First-principles data

At the r2SCAN+SOC level, CaCuCl3 [C2/c, no. 15] shows a VB spin splitting of 0.00 meV, a valence-band spin-splitting coefficient α of 0.00 eV Å, a spin splitting ΔCB of 0.00 meV and a spin-splitting coefficient αCB of 0.00 eV Å.